trigonal WTiBa2S6 [P-3m1, no. 164] by r2SCAN+rVV10 -> asymmetry parameter of the electric field gradient at the titanium site 0.00, nuclear quadrupole coupling constant (NQCC) of titanium-49 32.12 MHz
hexagonal SrLi4Sb2 [P63/mmc, no. 194], temperature: 600, bands: hse06, doping: 20 by Boltzmann transport with scattering in proportion to the density of states (r2SCAN's bands fitted to HSE06's, with spin-orbit coupling) -> S (n-type, 10²⁰ cm⁻³, 600 K, τ ∝ 1/DOS) -221 μV/K, thermoelectric power for 10²⁰ holes/cm³ at 600 K in the DOS scattering model 60 μV/K
rock-salt NbC [Fm-3m, no. 225] by r²SCAN -> heat of formation -0.64 eV/atom [lab value: formation enthalpy = -33.2 kcal/mol (298 K)]
RbBiCl2F2 [P21/m] by r2SCAN+rVV10 -> crystallographic density Dx 4.39 g/cc, decomposition energy ΔEd (compound minus competing phases) 60 meV atom⁻¹, cohesive energy (E_coh) 3.50 eV/atom
LiCa3Ag2P3 [Amm2] by an optimally tuned hybrid (PBE-based, with a spin-orbit correction) -> computed lowest direct band gap minus fundamental band gap from the optimally tuned hybrid 0.00 eV
HP-Bi2O3 by r2SCAN+rVV10 -> heat of formation -1.32 eV/atom [lab value: Bi2O3 (P21/c): formation enthalpy = -573.9 kJ/mol]
ScSiTe3 [R-3] by r2SCAN+D4 -> volume 30.9 Å³/atom
cubic NiBa2 [Pa-3, no. 205] by r²SCAN -> heat of formation 0.14 eV/atom
hexagonal Sr5As3O12Cl [P63/m, no. 176] by HSE06 -> computed band-gap energy 5.96 eV
(NH4)2CuBr3 [Pnma] by r2SCAN+rVV10 -> crystallographic density Dx 3.03 g/cc, decomposition energy ΔEd (compound minus competing phases) 21 meV atom⁻¹, cohesive energy (E_coh) 3.18 eV/atom
hexagonal AlAuTi [P63/mmc, no. 194] by r2SCAN+rVV10 -> crystallographic density Dx 9.28 g/cc, cohesive energy (E_coh) 4.71 eV/atom, N(EF) 0.57 per eV per atom
tetragonal BiLa2O4Br [P4mm, no. 99] by HSE06 -> computed minimum direct band gap 3.17 eV
half-Heusler BiMgLi [F-43m, no. 216] by evGW0 from PBE -> evGW0 direct band gap 1.24 eV [lab value: band gap = 0.4 eV (antifluorite type)]
rhombohedral Bi3TeI [R3m, no. 160] by r2SCAN+rVV10 -> volume 37.5 Å³/atom
orthorhombic SnMgSeBr2 [Cmcm, no. 63] by r2SCAN+rVV10 with independent particles and HSE06's gap, at 589 nm -> birefringence at 589 nm (if below the direct band gap) 0.108, real part of the refractive index at 589 nm (provided the direct gap exceeds the photon energy) 2.45
trigonal PdNa2Cl6 [P-31m, no. 162] by r2SCAN+rVV10 -> crystallographic density Dx 2.93 g/cc, decomposition energy ΔEd (compound minus competing phases) 110 meV atom⁻¹, cohesive energy (E_coh) 2.84 eV/atom
tetragonal Ru2BaSb2 [I4/mmm, no. 139], compare: mixture by BEEF-vdW against the same mixture -> ΔE vs. competing-phase mixture (BEEF-vdW) 53 meV atom⁻¹
Cu3Se2S [Cmcm] by r2SCAN+rVV10 -> minimum plasma frequency over polarization directions 1.58 eV, flat-surface solar absorptance 60 %, Q_LSP (−ε′/ε″) at 633 nm 0.00, reflectivity at 633 nm 24 %
NaMo2S4 [P2/c] by r²SCAN -> heat of formation -0.82 eV/atom
monoclinic In6Te2Se7 [Cm, no. 8] by r2SCAN+rVV10 -> heat of formation -0.61 eV/atom
trigonal ScCdAgI6 [P312, no. 149] by r2SCAN+rVV10, averaged at 300 K -> avg. mh* 0.87 m_e
monoclinic Ca3P2 [C2/m, no. 12] by r²SCAN -> crystallographic density Dx 2.22 g/cc, decomposition energy ΔEd (compound minus competing phases) -33 meV atom⁻¹, cohesive energy (E_coh) 3.94 eV/atom [lab value: Ca3P2 (phase not stated): density = 2.51 g/cm³]
rhombohedral Pt3HgTe2 [R-3m, no. 166] by r2SCAN+rVV10 -> volume 25.7 Å³/atom
SrTl2Bi [P4/mmm] by r²SCAN -> crystallographic density Dx 9.13 g/cc, decomposition energy ΔEd (compound minus competing phases) 22 meV atom⁻¹, cohesive energy (E_coh) 2.55 eV/atom, N(EF) 0.31 per eV per atom
anatase IrO2 [I41/amd] by PBEsol -> computed band-gap energy 0.00 eV [lab value: IrO2 (rutile, P42/mnm): band gap = 0 eV (metallic, no gap)]
orthorhombic ThSbS [Immm, no. 71] by r²SCAN -> heat of formation -1.58 eV/atom
orthorhombic Be2MgCl6 [C222, no. 21] by r2SCAN+rVV10 -> net magnetic moment μ 0.00 μB per atom
cubic Pb2SrO3 [P213, no. 198] by r2SCAN, averaged at 300 K -> avg. mh* 0.32 m_e
monoclinic ordered PbBr0.5Cl1.5 [P21/m, no. 11] by r²SCAN -> ε∞ 5.06
trigonal Ta2TiS6 [P-31m, no. 162] by r2SCAN, from the optical spectrum -> intraband plasma frequency 3.80 eV
tetragonal TaAs [I41md, no. 109] by PBEsol, quasi-harmonic to first order -> average linear thermal expansion coefficient from 300 to 1000 K calculated with PBEsol 6.5 10⁻⁶/K, orientationally averaged linear TEC α at room temperature (GGA-PBEsol) 6.1 10⁻⁶/K, average Grüneisen parameter at room temperature (PBEsol) 1.51
trigonal ThCl2 [P-3m1, no. 164] by r2SCAN+rVV10 -> net magnetic moment μ 0.00 μB per atom